Computed values

gas-phase dissociative ionization e⁻ + GaMe2(CF3) → GaMe(CF3)⁺ + CH3 + 2 e⁻ by B2GP-PLYP-D3(BJ)//ωB97X-D3(BJ) (remark: not checked against measurements) -> thermochemical onset at 0 K 10.21 eV
B31 NiSi, oxygen interstitial migration, path: the lowest for long-range travel along one line by PBEsol (remark: a rival form or path lies close; not checked against measurements) -> E_m(ΔV/V_0 = -1.5%, hydrostatic strain) 0.337 eV, E_m(ΔV/V_0 = +1.5%, hydrostatic strain) 0.340 eV, hopping barrier for (001) biaxial strain of -2% 0.465 eV, hopping barrier for (001) biaxial strain of +2% 0.272 eV, diffusion barrier under uniaxial [100] loading, strain -1% 0.413 eV, diffusion barrier under uniaxial [100] loading, strain +1% 0.267 eV
bare Si(100), with buckled dimers (p(2×2)), B2H6 adsorbed, 1.18 nm² cell by HSE06-D3(BJ)//r2SCAN+rVV10 (remark: not checked against measurements) -> energy of molecular adsorption, with negative values meaning bound -0.50 eV
OH-terminated m-ZrO2(-111) (4.5 bridging OH nm⁻²), Cl atom (in Cl2HSi; bonded to Si, and to Zr of the surface) of reacted SiHCl3 (split into Cl2HSi (on O and Zr) and Cl (on Zr)), surface concentration Γ = 0.75 nm⁻² by PBEsol ΔSCF on r2SCAN+rVV10 geometries (remark: not checked against measurements; other products may be lower) -> Cl 2p3/2 CLS vs. Si-bonded Cl in gas-phase SiHCl3 -2.76 eV
EtSH adsorbed on Ge(100)-(2×1), with one H on each dimer atom, molecular adsorption, coverage 0.78 nm⁻² by r2SCAN+rVV10 -> Q_Bader(adsorbate), net -0.01 e, adsorption-induced vacuum level shift -0.26 eV
dissociation of adsorbed CHCHCHCHCCH into adsorbed CHCCHCHCCH and H on Mo(111) by optB88-vdW//rev-vdW-DF2 (remark: the same calculation in rev-vdW-DF2 missed its lab check) -> activation energy from the adsorbed reactant 0.35 eV
BCl3 adsorption on the bare alpha-quartz SiO2(0001) slab capped by siloxane bridges, molecular adsorption, coverage 0.70 nm⁻² by HSE06-D3//r2SCAN+rVV10 (remark: not checked against measurements) -> ΔE_ads (negative means binding) -0.41 eV
amorphous InGaZnO4, Ga atom (neighbours O at 1.84, 1.85, 1.87 and 1.93 Å; nearest metal Ga at 2.72 Å; 4.49 Å from the defect) at an O vacancy (charge +1; the missing O was bonded to 1 In and 2 Ga; nearest metals Ga at 2.2 Å, In at 2.3 Å, Ga at 2.9 Å, In at 2.9 Å and Zn at 3.6 Å) by LAK on r2SCAN geometries (remark: not checked against measurements; a learned potential made the glass; the isotropic part lacks core polarization; this form is never the stable one in HSE06) -> ⁶⁹Ga isotropic HFC constant 68.7 MHz, smallest-magnitude ⁶⁹Ga A-tensor principal value 64.9 MHz, principal ⁶⁹Ga hyperfine coupling constant of intermediate magnitude 65.3 MHz, largest-magnitude ⁶⁹Ga A-tensor principal component 75.9 MHz
bare α-Al2O3(0001), surface O atom (bonded to 2 Al, and to W of the adsorbate; 0.3 Å above the adsorbate-free surface's top heavy atom) beside reacted WF6 (split into F4W (on Al and O) and 2 × F (on Al)), coverage 0.73 per nm² by r2SCAN+rVV10 (remark: other products may be lower) -> d_min(O–Al) 2.00 Å, O-Al bond length (max) 2.15 Å, substrate–adsorbate bond distance d(O–W) 1.86 Å
Mg–Cs pair (neutral atoms, isolated), energies in the center-of-mass system, classical scattering by the repulsive branch of the lowest state identified by scalar-relativistic r2SCAN (remark: not checked against measurements) -> σ_MT(E = 100 eV) 4.35 Å², σ_MT(E = 300 eV) 2.40 Å², σ_MT(E = 1000 eV) 1.19 Å², σ_MT(E = 3000 eV) 0.557 Å²
TiHNF adsorbed on TiN(100) exposing both N and Ti atoms by r2SCAN+rVV10//rev-vdW-DF2 (remark: the same calculation in rev-vdW-DF2 missed its lab check) -> formation energy relative to Ti(s), HF(g), NH3(g) and H2(g) -2.93 eV
N-doped Pca2₁ HfO2 with N substituting on 3.12% of the anion sublattice and compensating O vacancies on 1.56% of O sites, no applied stress, Hf32O61N2 model cell, single-domain crystal, axis convention: 1 the longest axis, 3 parallel to P on the fluorite-referenced branch by r2SCAN+rVV10 (remark: not checked against measurements) -> C44 93 GPa, C55 94 GPa, C66 131 GPa